Computed values

zinc-blende GaP (F-43m), Te on P's site next to a vacancy of P, charge +2 by r2SCAN (remark: such values missed their lab check, which had only other elements; one k-point can split like atoms by about 0.3 eV) → initial-state Ga 2p binding-energy shift from the perfect crystal (one atom 1.5 Å from the defect's centre) 1.18 eV, initial-state P 2p binding-energy shift from the perfect crystal (mean over 2 atoms 3.3 Å from the defect's centre) 0.43 eV, initial-state Ga 2p binding-energy shift from the perfect crystal (mean over 2 atoms 3.3 Å from the defect's centre, the lower in value of 2 sorts there) 0.74 eV, initial-state Ga 2p binding-energy shift from the perfect crystal (mean over 2 atoms 3.3 Å from the defect's centre, the higher in value of 2 sorts there) 1.27 eV, initial-state P 2p binding-energy shift from the perfect crystal (mean over 2 atoms 3.4 Å from the defect's centre) 0.79 eV, initial-state Ga 2p binding-energy shift from the perfect crystal (one atom 3.7 Å from the defect's centre) 0.97 eV
wurtzite AlN (P63mc), Ge on Al's site next to Zr on Al's site, in its lowest form at each charge by r2SCAN (remark: the pair may not be bound; not checked against measurements) → relaxation volume (charge +2, Fermi level at the valence band top) 9.9 Å³, relaxation volume (charge +2, Fermi level at the conduction band bottom) 23.4 Å³, slope of the formation energy with tensile biaxial strain in the (001) plane (charge +2, Fermi level at the valence band top) -48 meV/%, slope of the formation energy with tensile strain under uniaxial stress along [100] (charge +2, Fermi level at the valence band top, minimum over orientations) -28 meV/%, slope of the formation energy with tensile strain under uniaxial stress along [100] (charge +2, Fermi level at the valence band top, maximum over orientations) -11 meV/%
m-ZrO2 (001) slab in vacuum (P21/c, 6 cation layers), 2×1 cell, bare, doped with 2 Gd for Zr and 1 O vacancy per 54 Å² cell, dopants in the outermost cation layer by LDA on r2SCAN+rVV10 geometries (remark: the same calculation in r2SCAN+rVV10 missed its lab check; includes the doped film's leaving its phase with the dopants in the middle) → segregation energy from the film's middle (negative if favorable) -0.289 eV per Gd
*CH3CH(CH3)OH → *CH3CH(CH2)OH + *H on CO*-precovered Mo(110), 10.7 CO* nm⁻², 1.12 nm² cell by harmonic transition-state theory on rev-vdW-DF2 (remark: this method missed its lab check on clean surfaces' barriers; may be too fast, as any rise to the separated fragments isn't counted) → log10 of the forward rate constant in s⁻¹ (200 °C) 0.8, log10 of the forward rate constant in s⁻¹ (300 °C) 2.4, log10 of the forward rate constant in s⁻¹ (400 °C) 3.5, log10 of the reaction probability per collision from the gas (300 °C, if the layer doesn't block it) -11.5
dissociation of Ti(CH3)Cl3* into Ti(CH3)Cl2* and Cl* on the Si-terminated C54 TiSi2(111) surface precovered with 17.6 H atoms/nm², 1.36 nm² cell by RPBE//rev-vdW-DF2 (remark: the layer has a lower arrangement that the search missed; the barrier may be far too high, as the path may not begin at the reactant's lowest pose; the saddle has no imaginary mode on a rigid slab; the surface itself rearranges; the search may have missed a lower arrangement of the layer; may include a further rebuilding of the surface) → energy of the transition state relative to the gas-phase reactant 1.48 eV, energy of the transition state less that on the clean surface, both relative to the gas 0.50 eV
α-alumina (R-3c), Ta_i, net spin 2 μB at charge -1 and 1 μB at charge -2, in a metastable form at charge -2 by HISS (remark: one charge is never the lowest (negative U); the spin is unsure; this method missed its lab check) → transition level above valence band (-1/-2) 7.84 eV, transition level below conduction band (-1/-2) 1.60 eV
the reaction CH2NCH2* → CH2NCH* + H* on Al/Cu-terminated η2-CuAl(001) (axes b < c < a) by rev-vdW-DF2 (remark: not checked against measurements) → reaction energy (each species adsorbed separately) 0.52 eV
SiOₓ glass (x = 1.75, simulated as Si40O70), reaction Si-Si + HCl → Si-Cl + H-Si of one molecule with one Si-Si bond, at the bond with the lowest transition state found by rev-vdW-DF2 on r2SCAN+rVV10 geometries (remark: barely checked against measurements; the glass is a bond-switching model; probably about 0.2 eV too low, to judge by coupled cluster on molecules) → activation barrier (from the molecule's lowest state beside the bond) 1.50 eV
gaseous GaEtCl2, name: dichloro(ethyl)gallium by binary-encounter-Bethe (BEB) theory on G0W0 levels//ωB97X-D3(BJ) (remark: not checked against measurements) → electron energy at the peak of the ionization cross section 72 eV
pristine Ir(111), O atom (in CH2O; bonded to C, and to 2 Ir of the surface) of the adsorbed product of the step OMe* → H2C=O* + H* (earlier: OMe is adsorbed alone), coverage 0.98 per nm² by PBEsol ΔSCF on r2SCAN+rVV10 geometries (remark: not checked against measurements; the product may have lower forms) → core-level O 1s binding-energy shift (relative to O bonded to H and C in gaseous MeOH, after adding the adsorbate-free surface's work function) -2.75 eV
GeSi3 (P-4m2), Mg_Si, an ordered alloy, on the 2g site with 2 Si + 2 Ge neighbours at a mean 2.38 Å, with the pure elements as reservoirs by HSE06 (remark: not checked against measurements) → formation energy with Fermi level in mid gap 2.43 eV, most stable charge with Fermi level in mid gap -1 e, formation energy with Fermi level at valence band top (charge -1) 2.89 eV, formation energy with Fermi level at valence band top (charge -2) 3.55 eV
an O vacancy near the interface of amorphous Al2O3 on amorphous SiO2, 0.5 Å into the amorphous Al2O3 from interface 2, total charge +1, reaction: H in the O vacancy → the vacancy + H on a nearby anion by r2SCAN (remark: one path at one site in one model; only H's modes are counted; not checked against measurements) → zero-point correction to the forward barrier (with hydrogen) -0.050 eV, zero-point correction to the forward barrier (with deuterium) -0.035 eV, zero-point correction to the reverse barrier (with hydrogen) -0.147 eV, zero-point correction to the reverse barrier (with deuterium) -0.104 eV, zero-point correction to the reaction energy (with hydrogen) 0.097 eV, zero-point correction to the reaction energy (with deuterium) 0.069 eV
MnCl2 surface with (10-14) orientation, reaction Mn* + 2 Cl* + 2 CH3CN(g) → Mn vacancy + MnCl2(CH3CN)2(g) at a top Mn atom (originally bonded to 5 Cl), 1.58 nm² cell by ωB97M-V//r2SCAN+rVV10 (remark: not checked against measurements) → overall reaction energy per atom removed 1.54 eV
zircon-type ZrSiO4, Vac_Zr, net spin 0 μB at charge 0 and 1 μB at charge -1, in a metastable form at charge -1 by HISS + one-dimensional multiphonon theory with HSE06 coupling (remark: a lower electronic state was found; one charge is never the lowest (negative U); the carrier changes its orbital on the way; one vibration describes it poorly; from an extrapolated curve; near or past the s-wave limit, so it only shows fast capture; such values missed their lab check badly, and real capture can be far faster) → direct multiphonon capture cross-section at 300 K (electron capture at charge 0) 9.7e-15 cm²
amorphous ternary oxide containing gallium and zinc in a mole ratio of 1 to 1, O atom (bonded to 2 Ga and 1 Zn; 3.71 Å from the defect) at an O vacancy holding two H (charge 0; as two H on metals; the missing O was bonded to 2 Ga and 1 Zn; nearest metals Ga at 1.8 Å, Ga at 1.9 Å, Zn at 2.4 Å, Zn at 2.6 Å and Ga at 3.4 Å) by HSE06 on r2SCAN geometries (remark: such values missed their lab check; a learned potential made the glass; includes a lasting rearrangement of the glass) → quadrupole coupling C_Q of ¹⁷O 5.89 MHz
cobalt (P6_3/mmc), under a constant hydrostatic pressure of 8 GPa, in tension along [0001], other stresses relaxed, stress and strain counted from the hydrostatic state by PBEsol (remark: past the first instability in PBEsol) → lowest phonon frequency (over a small supercell's wavevectors without the translations, negative if imaginary, at 12.5% tensile strain) -1.73 THz, lowest phonon frequency (over a small supercell's wavevectors without the translations, negative if imaginary, at 20% tensile strain) -4.00 THz
hafnium nitride (Fm-3m), vanadium interstitial by r2SCAN (remark: not checked against measurements) → solution energy (against bulk V) 8.57 eV
antipolar orthorhombic (Pbca) HfO2 doped with 6.25 cat.% Pr, charge-compensated by oxygen vacancies on 1.56% of the O sites, stress-free, one quasi-random Hf30Pr2O63 cell by r2SCAN+rVV10 (remark: not checked against measurements) → energy relative to the polar Pca21 phase -12.0 meV per formula unit
reactant complex of the gas-phase reaction Ru(C2H5)Cp(CO)2 + Si(NH2)(OSiH3)3 → Ru(NHSi(OSiH3)3)Cp(CO)2 + C2H6, singlet; second reactant: a molecular model of an amino group on oxide; surface modeled: silicon oxynitride by ωB97M-V//ωB97X-D3(BJ) (remark: not checked against measurements) → enthalpy at 298 K relative to the separated reactants -28.4 kJ/mol
reaction AlCl* → Al* + Cl* on Al/Rh-terminated RhAl(110) precovered with 5.9 Cl per nm², 1.01 nm² cell by harmonic transition-state theory on optB88-vdW//rev-vdW-DF2 (remark: the same calculation in rev-vdW-DF2 missed its lab check on clean surfaces' barriers; an adsorbed state may be short-lived; only an estimate, as no saddle converged) → log10 of the forward rate constant in s⁻¹ (200 °C) -2.4, log10 of the forward rate constant in s⁻¹ (300 °C) 0.2, log10 of the forward rate constant in s⁻¹ (400 °C) 2.0, log10 of the backward rate constant in s⁻¹ (300 °C, per site at unit coverages) 12.1
amorphous ternary oxide containing indium and gallium in a mole ratio of 1 to 5, O atom (bonded to 2 In and 1 Ga; 3.19 Å from the defect) at interstitial H (charge -1; as a hydroxyl; nearest metals Ga at 2.6 Å, Ga at 2.6 Å, Ga at 2.7 Å, Ga at 2.8 Å and Ga at 3.0 Å) by LAK on r2SCAN geometries (remark: such values missed their lab check; a learned potential made the glass; metals trap two of the electrons, and in HSE06 such forms are almost never as stable as charge +1; includes a lasting rearrangement of the glass) → quadrupole coupling C_Q of ¹⁷O 5.20 MHz
N2O* → NO* + N* step on the (111) facet of Rh precovered with 1.3 hfac per nm², 1.57 nm² cell, hfac: hexafluoroacetylacetonate by RPBE//rev-vdW-DF2 (remark: the clean surface's cell may differ in width) → energy of the transition state less that on the clean surface, both relative to the gas 0.19 eV
gas-phase conversion of Ta(N(CH3)2)5 to Ta(N(CH3)2)4(SiHCl2) by SiH2Cl2 with elimination of HN(CH3)2 by PBE0-D3(BJ)//ωB97X-D3(BJ) (remark: not checked against measurements) → transition-state enthalpy at 298 K (relative to the separated reactants, singlet path, step 2 of 2) 74.4 kJ/mol
platinum (Fm-3m), [011] step on the (100) surface, unreconstructed, one layer high, from the vicinal (5 -1 1) surface with terraces 6.9 Å wide, for the Pt atom with 10 neighbours within 3.32 Å by PBEsol → outward displacement from the bulk site (normal to the vicinal surface) 0.18 Å, mean change in its bond lengths from the bulk 0.6 %, centre of its occupied d states (relative to the Fermi level) -2.89 eV
amorphous LaAlO3, reaction Al-O + NH3 → Al-NH2 + H-O of one molecule with one Al-O bond, at one 1.79 Å bond picked as typical, with the attacked Al bonded to 4 O, and the leaving O to 2 Al and 1 La at angles of 93° and 126° to the bond by r2SCAN+rVV10 (remark: not checked against measurements; a learned potential made the glass; other bonds change too; the search is unsure in glasses with a metal; includes a lasting rearrangement of the glass) → energy of the molecule beside the bond before it reacts (relative to the free gas and the empty glass) 0.98 eV
amorphous SiO2 surface model (OH coverage = 4.1 nm⁻²), band of the bend of OH bonded to Si (mixed with the Si-O stretch of OH bonded to Si; the lower in wavenumber of 2 such; one mode per cell) at the reacting site after the step O-H* + SiMe3(NMe2) → O-SiMe2(NMe2)* + CH4, 1.5 nm² cell by rev-vdW-DF2 (remark: such values missed their lab check in r2SCAN+rVV10; one small patch, and a learned potential made the glass; the product may have lower forms) → harmonic wavenumber 1055 cm-1
the aqueous equilibrium [Ge(H2O)4]²⁺ + F⁻ ⇌ [GeF(H2O)2]⁺ + 2 H2O by ωB97M-V/C-PCM//B3LYP-D4 with no outer waters (remark: the same calculation in ωB97M-V/SMD missed its lab check) → log10 of the binding constant at 25 °C 31.5
[Pd(C10H12N2O8)]2− in water, square planar, singlet, ligand bound by 2 amine N and 2 carboxyl O; ligand, in any protonation state: ethylenediaminetetraacetate by B3LYP-D4/C-PCM with no outer waters → zero-point energy 625.3 kJ/mol, coordination number of Pd 4
amorphous InGaZnO_x (In/Ga/Zn molar ratio 1/3/6), In atom (bonded to 4 O; 3.98 Å from the defect) at an O vacancy holding one H (charge +1; as H on metal; the missing O was bonded to 4 Zn; nearest metals Zn at 1.8 Å, Zn at 2.1 Å, Zn at 2.7 Å, Zn at 2.8 Å and Ga at 3.5 Å) by r2SCAN (remark: such values missed their lab check, which had only other elements; a learned potential made the glass) → quadrupole coupling C_Q of ¹¹⁵In -275 MHz, field-gradient asymmetry η 0.78
amorphous ternary oxide containing indium and zinc in a mole ratio of 2 to 1, O atom (neighbours In at 2.07 Å (which has 6 O), In at 2.17 Å (6 O), In at 2.18 Å (5 O), In at 2.30 Å (5 O); 3.93 Å from the defect) at an O vacancy holding one H (charge -1; as H on metal; the missing O was bonded to 4 In; nearest metals In at 2.0 Å, In at 2.2 Å, In at 2.3 Å, In at 2.6 Å and Zn at 3.5 Å) by LAK ΔSCF on r2SCAN geometries (remark: not checked against measurements; a learned potential made the glass; it may ionize in a larger cell; metals trap two of the electrons, and in HSE06 such forms are almost never as stable as charge +1; without the cell's charged background, about 0.2 eV higher per unit of positive charge) → core-level O 1s binding-energy shift (relative to its element's mean in the defect-free film) -0.03 eV
amorphous InGaZnO_x (In/Ga/Zn molar ratio 4/2/3), O atom (bonded to 2 In, 1 Ga and 1 Zn; 3.02 Å from the defect) at an O vacancy holding one H (charge -1; as H on metal; the missing O was bonded to 1 In, 1 Ga and 1 Zn; nearest metals Ga at 1.8 Å, Zn at 2.5 Å, In at 2.6 Å, Zn at 3.0 Å and In at 3.5 Å) by r2SCAN (remark: not checked against measurements; a learned potential made the glass; it may ionize in a larger cell; metals trap two of the electrons, and in HSE06 such forms are almost never as stable as charge +1; without the cell's charged background, about 0.2 eV higher per unit of positive charge; with the core hole its sign may differ) → initial-state O 1s binding-energy shift (relative to its element's mean in the defect-free film) 0.35 eV, initial-state O 1s binding-energy shift (relative to the same atom without the defect) 0.15 eV
the aqueous cleavage of the Ti-N bond of Ti(OH)3-NHTi(OH)3 (a cluster model of the oxidised surface of a nitride of Ti) by H2PO4⁻, 3 further explicit waters, etchant at 1 mol/L, an alternative to the lowest path found, a path on which the metal first binds the new group by r2SCAN-D4/SMD//B3LYP-D4 (remark: this method missed its lab check; the metal has fewer neighbors than in many solids, so may react far more easily than its film; the metal may hold too few waters; ωB97M-V's barriers on metals are below measured ones; forms with a further bridge, which can be much lower, were left out) → Gibbs energy barrier at 25 °C (largest rise from the reactants or any minimum reached first) 42.2 kJ/mol